Computed values

At the HSE06 level, substitutional In on the Sn site (In_Sn) in rutile SnO2 (charge 0, spin 1/2, about Cs symmetry, nucleus: Sn with 6 O at 2.06 to 2.08 Å, 4.78 Å from the atom with the most spin, mean of 2 alike) (remark: the isotropic part lacks core polarization) shows a principal ¹¹⁹Sn hyperfine coupling constant of smallest magnitude of 15.4 MHz, a ¹¹⁹Sn hyperfine A-tensor eigenvalue with the second-largest absolute value of 18.0 MHz and a principal ¹¹⁹Sn hyperfine coupling constant of largest magnitude of 18.0 MHz.